We ran PBE+D3(BJ) on the neutral V_S defect (site 1 of 2) in Sr2SeS (P4/nmm) (supercell of 32 atoms) and found that its calculated maximum bandgap in the neighbourhood of the Fermi energy is 1.218 eV and its calculated E_LUMO − E_HOMO is 0.000 eV. When the neutral Na_Li defect in sodium lithium aluminum oxide NaLiAl2O4 (C2/m) (supercell of 32 atoms) is calculated with DFT (LDA), the calculated maximum bandgap in the neighbourhood of the Fermi energy is 5.568 eV and the calculated E_LUMO − E_HOMO is 5.568 eV. When the (100) surface of ScAu2 (I4/mmm) (3.5 Å film) is calculated with DFT-PBE (remark: doubtful: it includes the strain energy of another functional's geometry), the surface energy is 1.65 J m⁻². We ran DFT-r2SCAN on the P_S defect in W2SSe3 (P3m1) (on 1 of 4 sublattice sites) (remark: doubtful: it includes the strain energy of another functional's geometry) and found that its ΔE_sub is 1.67 eV.